First-principles data

Q: What does r2SCAN+rVV10 give for the adsorbed Se atom on suspended single-layer penta-PdSe₂ (remark: depends on the cell's size; not checked against measurements)?
A: The neutral-state formation energy with the Se chemical potential set to elemental solid Se is 0.70 eV, the formation energy of the neutral defect under Se-rich conditions is 0.70 eV and the formation energy of the neutral defect under Pd-rich conditions is 0.96 eV.

Q: What does ωB97M-V/SMD//B3LYP-D4 give for the aqueous cleavage of the Si-O bond of Si(CH3)2(OSi(CH3)3)-OSi(CH3)3 by OH⁻ (3 added explicit waters, c(etchant) = 1 mol/L, along the associative path) (remark: this method missed its lab check)?
A: The maximum Gibbs energy rise from the reactants or any minimum to a later transition state at 25 °C is 87.4 kJ/mol, the log₁₀(k_TST/s⁻¹) per bond (25 °C, [etchant] = 1 M) is -2.5 and the log_10 of the per-bond second-order Eyring rate constant (M⁻¹ s⁻¹) at 25 °C in the dilute limit is -2.5.

Q: What does optB88-vdW//rev-vdW-DF2 give for the reaction 2 Ni(dmap)2(g) + 2 SiHCl3(g) → Ni2Si(s) + 4 CH3N(CH3)CH2C(CH3)O(g) + SiCl4(g) + 2 H2(g) + 2 HCl(g) (dmap: 1-dimethylamino-2-propoxide) (remark: this method missed its lab check, putting depositions too far uphill)?
A: The reaction energy (electronic) is 2.40 eV, the reaction free energy at 200 °C with each gas at 1 bar is -2.63 eV, the reaction free energy at 300 °C with each gas at 1 bar is -3.53 eV and the reaction free energy at 400 °C with each gas at 1 bar is -4.44 eV.

Q: What does HSE06 on r2SCAN geometries give for a Zn atom (bonded to 4 O; 2.95 Å from the defect) at an O vacancy holding one H (charge -1; as H on metal; the missing O was bonded to 1 In and 2 Zn; nearest metals Zn at 1.8 Å, In at 2.1 Å, Zn at 2.8 Å, Zn at 2.8 Å and Zn at 3.0 Å) in amorphous multicomponent oxide with In, Ga and Zn cations in a mole ratio of 1:3:6 (remark: such values missed their lab check; a learned potential made the glass; it may ionize in a larger cell; metals trap two of the electrons, and in HSE06 such forms are almost never as stable as charge +1)?
A: The C_Q(⁶⁷Zn) is -19.7 MHz.

Task: estimate the PBEsol at r2SCAN's lattice result for the (C(O) + In(Hf)) complex in monoclinic HfO₂ (space group P2₁/c) (net charge +3, oxygen site of coordination number 3, defect symmetry C1) (remark: the structure may be metastable in r2SCAN).
Answer: mean C–O distance (defect C to 3 O neighbours) 1.415 Å

Task: estimate the r2SCAN result for an O atom (bonded to 2 In and 2 Ga; 3.79 Å from the defect) at interstitial H (charge -1; as a hydroxyl; nearest metals In at 2.6 Å, In at 2.7 Å, Ga at 2.9 Å, Ga at 3.0 Å and Ga at 3.2 Å) in amorphous ternary oxide containing indium and gallium in a mole ratio of 1 to 2 (remark: such values missed their lab check; a learned potential made the glass; metals trap two of the electrons, and in HSE06 such forms are almost never as stable as charge +1; includes a lasting rearrangement of the glass).
Answer: ¹⁷O quadrupole coupling constant (C_Q) 1.98 MHz and ηQ 0.10

Task: estimate the ωB97M-V//ωB97X-D3(BJ) result for the neutral O loss channel in DEA to gaseous ClNO₂ leaving ClNO⁻ as a loosely bound complex (remark: not checked against measurements).
Answer: 0 K thermochemical threshold energy 0.79 eV

Q: What does harmonic transition-state theory on rev-vdW-DF2 give for CH₂CHCC(ads) → CHCHCC(ads) + H(ads) on the Ru(101̄5) surface (remark: this method missed its lab check on barriers)?
A: The log10 of the rate constant of the forward reaction in s⁻¹ at 200 °C is 8.1, the log10 of the rate constant of the forward reaction in s⁻¹ at 300 °C is 9.0, the log10 of the rate constant of the forward reaction in s⁻¹ at 400 °C is 9.6 and the log10 kb (s⁻¹ per site, unit coverages) at 300 °C is 8.0.

Task: estimate the ωB97M-V//ωB97X-D3(BJ) result for the gas-phase DEA reaction TeHI + e⁻ → TeI + H⁻ (remark: not checked against measurements).
Answer: 0 K thermochemical threshold energy 1.74 eV

Q: What does HSE06 + Boltzmann transport with a constant mean free path give for Y₂Ru₃Ge₅ (space group Ibam) (r²SCAN meta-GGA geometry, axes labelled b, a, c from longest to shortest) (remark: not checked against measurements; this method found a gap on its coarse mesh, which may be false)?
A: The transverse orbital magnetoresistance ratio averaged over three axes for field times mean free path of 100 T nm is 8.2 %, the transverse orbital magnetoresistance ratio averaged over three axes for field times mean free path of 1000 T nm is 160 %, the ordinary (orbital) longitudinal magnetoresistance averaged over three axes at a field–mean-free-path product of 100 T nm is 4.0 % and the ordinary (orbital) longitudinal magnetoresistance averaged over three axes at a field–mean-free-path product of 1000 T nm is 36 %.

Q: What does rev-vdW-DF2//r2SCAN+rVV10 give for hexafluoroacetylacetone (enol) adsorbed on a-Si₃N₄ with 4.3 NH₂/nm² and 4.3 NH/nm² (A = 1.16 nm² per cell) (remark: not checked against measurements; one patch of a glass that a learned potential made; the slab has a lower form)?
A: The adsorption energy for molecular (undissociated) adsorption, negative if favorable is -0.73 eV.

Task: estimate the HSE06 on r2SCAN geometries result for an O atom (bonded to 2 In and 2 Zn; to 1 In and 3 Zn without the defect; 3.42 Å from the defect) at interstitial H (charge +1; as a hydroxyl; nearest metals Zn at 2.5 Å, Ga at 2.5 Å, In at 2.6 Å, In at 2.8 Å and In at 2.9 Å) in amorphous multicomponent oxide with In, Ga and Zn cations in a mole ratio of 3:1:2 (remark: such values missed their lab check; a learned potential made the glass; the sign means little, as η is near 1).
Answer: ¹⁷O quadrupole coupling constant (C_Q) 1.75 MHz